Computed values

Rh (fcc) sigma-3 (112)[1-10] symmetric tilt grain boundary containing Nb, solute coverage of one atom per 0.71 nm² by PBEsol (remark: the same calculation in r2SCAN missed its lab check) -> ΔE_seg for the most stable segregation site, bulk Rh substitutional reference (negative = attractive) 0.03 eV
molybdenum at the coincidence interface joining Rh(111) to bcc Ta(110), one impurity atom per 0.75 nm², near-coincidence match of 6:5 surface cells, in-plane rotation 19.5°, misfit accommodated by straining the tantalum -0.4% and -2.4% by RPBE (remark: not checked against measurements; an idealized interface, with no sites tried inside the Ta) -> ΔE_seg for the most stable segregation site, bulk Rh substitutional reference (negative = attractive) 0.09 eV
Ta segregated to the coincidence interface between Rh(111) and N-terminated wurtzite AlN(000-1), substitution at the most open Rh site, coverage one solute per 0.75 nm², 4 and 3 surface cells matched, relative rotation 30°, AlN strained -0.1% and -0.1% by r2SCAN (remark: not checked against measurements; an idealized interface, with no sites tried inside the AlN) -> impurity segregation energy with respect to the substitutional position in bulk Rh (negative = attractive) -0.69 eV
Zr segregant at the O-terminated Rh(111)/SiO2(0001) coincidence interface (SiO2 as α-quartz), substitution at the most open Rh site, coverage one solute per 0.81 nm², 13 and 4 surface cells matched, relative rotation 13.9°, SiO2 strained -1.5% and -1.5% by r2SCAN (remark: not checked against measurements; an idealized interface, with no sites tried inside the SiO2; the solute relaxes over 1 Å off that site) -> impurity segregation energy with respect to the substitutional position in bulk Rh (negative = attractive) -1.99 eV
Mo at the coincidence interface of Rh(111) with two sheets of graphene, solute replacing Rh at its most open site, area per solute 0.81 nm², 13:16 surface unit-cell matching, misorientation 13.9°, graphene ε = -1.6% / -1.6% by r²SCAN+rVV10 (remark: not checked against measurements; an idealized interface, with no sites tried inside the graphene) -> impurity segregation energy with respect to the substitutional position in bulk Rh (negative = attractive) 0.50 eV
Zr at the Rh(111)/3C-SiC(111) coincidence interface with Si-terminated SiC, substitution at the most open Rh site, coverage one solute per 0.75 nm², 4 and 3 surface cells matched, relative rotation 30°, SiC strained 0.7% and 0.7% by r2SCAN (remark: not checked against measurements; an idealized interface, with no sites tried inside the SiC) -> impurity segregation energy with respect to the substitutional position in bulk Rh (negative = attractive) 1.03 eV
Ru at the coherent interface of Rh(111) with Ru(0001), one impurity atom per 0.75 nm², near-coincidence match of 1:1 surface cells, in-plane rotation 0°, misfit accommodated by straining the ruthenium -0.6% and -0.6% by RPBE (remark: not checked against measurements; an idealized interface, with no sites tried inside the Ru) -> ΔE_seg for the most stable segregation site, bulk Rh substitutional reference (negative = attractive) 0.01 eV
Ni at the coincidence interface of Rh(111) with Ti(0001), one solute atom per 1.00 nm², matched at 16:13 surface cells, rotated by 13.9°, Ti strained by 1.6% and 1.6% by PBEsol (remark: not checked against measurements; an idealized interface, with no sites tried inside the Ti; a lower structure may exist) -> ΔE_seg for the most stable segregation site, bulk Rh substitutional reference (negative = attractive) -0.23 eV